Simulation summary

crystal	system	theory	remark	Bader charge of Hg at its equilibrium site [e]	Bader volume of Hg at its equilibrium site [Å3]	local moment on the Hg atom at its resting site [μB]	distance from Hg to its nearest neighbor at rest [angstrom]
interstitially incorporated Hg in amorphous Pd78Cu6Si16	relaxed from the largest voids, mean over sites	r2SCAN	a learned potential made the glass	0.13	17.8	0.0	2.66